Calculations on Pr-doped monoclinic ZrO₂ (P21/c) with Pr on 6.25% of cation sites and charge-compensating vacancies on 1.56% of O sites (zero stress, one Zr₃₀Pr₂O₆₃ special quasirandom structure (SQS)) with r2SCAN+rVV10 (remark: not checked against measurements) yield a polycrystalline bulk modulus in the Hill approximation of 152 GPa and a shear modulus (Voigt–Reuss–Hill average) of 87 GPa.
With transition-state theory on HSE06-D3(BJ)//r2SCAN+rVV10, we obtain for the reaction Cl* + SiH3Me → H* + SiH2MeCl (SiH3Me = methylsilane) on Cl-terminated Si(100)-(2×1), one Cl per surface dimer atom (1.18 nm² supercell, gas pressure 10 Pa) (remark: r2SCAN+rVV10 missed its lab check on sticking probabilities) a lg(r_net / s⁻¹) per site, competing pathways excluded, T = 150 °C of -14.5, a lg(r_net / s⁻¹) per site, competing pathways excluded, T = 250 °C of -11.6, a lg(r_net / s⁻¹) per site, competing pathways excluded, T = 350 °C of -9.6 and a lg(r_net / s⁻¹) per site, competing pathways excluded, T = 450 °C of -8.1.